[B2GP-PLYP-D3(BJ)//ωB97X-D3(BJ)] gas-phase ion-pair formation e⁻ + Pt(acac) → Pt⁺ + acac⁻ + e⁻, acac: acetylacetonato (remark: not checked against measurements; includes a large, rough spin-orbit shift): thermochemical threshold energy at 0 K = 9.08 eV
[ωB97M-V//ωB97X-D3(BJ)] Fe(NO)⁻ + NO channel of dissociative attachment to Fe(NO)2 in the gas phase (remark: not checked against measurements; spin-contaminated): thermochemical threshold energy at 0 K = 0.94 eV
[PBE0-D3(BJ)//ωB97X-D3(BJ)] the gas-phase dissociative ionization e⁻ + MoCl2(CO)2 → MoCl(CO)2⁺ + Cl + 2 e⁻ (remark: not checked against measurements; a ground state's spin is unsure): thermochemical threshold energy at 0 K = 11.93 eV
[r2SCAN-D4//ωB97X-D3(BJ)] gas-phase EI fragmentation pathway WCl2Br2 + e⁻ → WClBr2 + Cl⁺ + 2e⁻ (remark: not checked against measurements): thermochemical threshold energy at 0 K = 17.09 eV
[PBE0-D3(BJ)//ωB97X-D3(BJ)] gas-phase dissociative ionization e⁻ + InMe2(OCH2CF3) → InMe(OCH2CF3)⁺ + CH3 + 2 e⁻ (remark: not checked against measurements): thermochemical threshold energy at 0 K = 9.17 eV
[ωB97M-V//ωB97X-D3(BJ)] gas-phase ion-pair formation e⁻ + GaMe2(SiCl3) → GaMe2⁺ + SiCl3⁻ + e⁻ (remark: not checked against measurements): thermochemical threshold energy at 0 K = 6.00 eV
[PBE0-D3(BJ)//ωB97X-D3(BJ)] gas-phase ion-pair formation e⁻ + CuCp(C2H4) → CuCp⁻ + C2H4⁺ + e⁻ (remark: not checked against measurements; a structure keeps a stray imaginary mode): thermochemical threshold energy at 0 K = 11.17 eV
[r2SCAN-D4//ωB97X-D3(BJ)] formation of the CH2CHCF2CF2⁺/F⁻ ion pair in electron collisions with free C2F5CH=CH2 molecules, parent molecule: 3,3,4,4,4-pentafluoro-1-butene (remark: not checked against measurements): thermochemical threshold energy at 0 K = 10.22 eV
[B2GP-PLYP-D3(BJ)//ωB97X-D3(BJ)] gas-phase ion-pair formation e⁻ + Sn(CH2SiMe3)Cl3 → SnCl3⁻ + CH2SiMe3⁺ (rearranged) + e⁻ (remark: not checked against measurements): thermochemical threshold energy at 0 K = 5.37 eV
[r2SCAN-D4//ωB97X-D3(BJ)] gas-phase ion-pair formation e⁻ + SiH2(PMe3) → SiH(PMe3)⁺ + H⁻ + e⁻ (remark: not checked against measurements): thermochemical threshold energy at 0 K = 8.88 eV
[PBE0-D3(BJ)//ωB97X-D3(BJ)] gas-phase electron-impact dissociative ionization Y(OH) + e⁻ → OH⁺ + Y + 2e⁻ (remark: not checked against measurements; an atom's spin-orbit lowering may be too small): thermochemical threshold energy at 0 K = 18.39 eV
[r2SCAN-D4//ωB97X-D3(BJ)] Zr(NH2)3⁻ + NH2 channel of dissociative attachment to Zr(NH2)4 in the gas phase (remark: not checked against measurements): thermochemical threshold energy at 0 K = 4.03 eV
[ωB97M-V//ωB97X-D3(BJ)] the gas-phase dissociative ionization e⁻ + SnFCl2 → SnFCl⁺ + Cl + 2 e⁻ (remark: not checked against measurements): thermochemical threshold energy at 0 K = 12.14 eV
[B2GP-PLYP-D3(BJ)//ωB97X-D3(BJ)] electron-impact ion-pair formation from gas-phase Co(CO)2(NO)(OH2) yielding Co(CO)2(OH2)⁺ and NO⁻ (remark: not checked against measurements): thermochemical threshold energy at 0 K = 7.53 eV
[r2SCAN-D4//ωB97X-D3(BJ)] the gas-phase dissociative ionization e⁻ + Si(iBu)F3 → SiF3 + iBu⁺ (rearranged) + 2 e⁻ (remark: not checked against measurements): thermochemical threshold energy at 0 K = 10.36 eV
[r2SCAN-D4//ωB97X-D3(BJ)] gas-phase dissociative electron attachment e⁻ + Hdmae → dmae + H⁻, parent molecule: 2-dimethylaminoethanol, dmae: 2-dimethylaminoethoxyl radical (remark: not checked against measurements): thermochemical threshold energy at 0 K = 3.33 eV